Computed values

Br₅HPbRb₂ (space group Cmc2₁, no. 36) by r2SCAN+rVV10 → mean atoms-in-molecules (AIM) basin volume for Rb 27.6 Å^3, mean atoms-in-molecules (AIM) basin volume for Pb 25.9 Å^3, mean atoms-in-molecules (AIM) basin volume for H 5.5 Å^3, mean atoms-in-molecules (AIM) basin volume for Br 41.3 Å^3
Tl₂CuF₄ (thallium copper fluoride) (space group I4/mmm, no. 139) by r2SCAN+U → mean atoms-in-molecules (AIM) basin volume for Tl 28.4 Å^3, mean atoms-in-molecules (AIM) basin volume for Cu 8.4 Å^3, mean atoms-in-molecules (AIM) basin volume for F 13.3 Å^3